Cs₂Mg₂Br₃I₃ in P-6m2; BLYP+D3; incompressibility: 19 GPa
Si₇Ge in P-43m; DFT (r2SCAN); incompressibility: 94 GPa
Li₂HgI₄ in P-42m; PET-OMat-S (machine-learned potential); incompressibility: 11 GPa
Hg₅Se₄Te in I-4m2; DFT-PBEsol; incompressibility: 49 GPa
Co3Ag in Pm-3m; MACE-MPA-0 (machine-learned potential); incompressibility: 167 GPa
In₃Al₃N₄P₂ in P3m1; MACE-MPA-0 (machine-learned potential); incompressibility: 109 GPa
In₃GaSeS₃ in Pm; PBE+D3(BJ); incompressibility: 29 GPa
ScCdInO4 in R3m; SevenNet-l3i5+D3(BJ) (machine-learned potential); incompressibility: 138 GPa
TiV₃Al₂C₂ in P3m1; DFT-PBEsol; incompressibility: 174 GPa
half-Heusler ScAuSn in F-43m; DFT-PBEsol; incompressibility: 102 GPa
Ni₃AgZn₄ in Cmmm; MACE-MPA-0 (machine-learned potential); incompressibility: 120 GPa
In₃GaS₄ in Pm; PET-OMat-S+D3(BJ) (machine-learned potential); incompressibility: 32 GPa
Hf2SiSn in P21/m; PET-MAD-S 1.6 (machine-learned potential); incompressibility: 115 GPa
Ir₃Pd in Pm-3m; DFT-PBE; incompressibility: 299 GPa
InAl₃O₆ in Cm; SevenNet-0 (machine-learned potential); incompressibility: 154 GPa
VW₂Ge₆ in C2/m; MACE-MPA-0 (machine-learned potential); incompressibility: 152 GPa